Ga4TeS3 [Cm, monoclinic] / HISS+SOC / calculated bandgap: 2.33 eV
LaH2Cl [R-3m, rhombohedral], two-dimensional structure, 1L nanosheet / r²SCAN+D3(BJ) / calculated bandgap: 2.63 eV
Au4Cu4In (100) surface [I4/m, tetragonal], 4.0 Å thin film / HISS / calculated bandgap: 0.00 eV
Hf3Au5 [P4/mmm], (110) surface, 7.4 Å film / HSE06 / calculated bandgap: 0.00 eV
YZr3C2S2 [P3m1, trigonal] / PBEsol / calculated bandgap: 0.00 eV
Sc5ZrIn4 [P4/mmm] / HSE12s / calculated bandgap: 0.00 eV
Ru5Rh (100) surface [C2/m, monoclinic], 4.7 Å thin film / HSE06 / calculated bandgap: 0.00 eV
IrPt [P4/nmm] / r2SCAN / calculated bandgap: 0.00 eV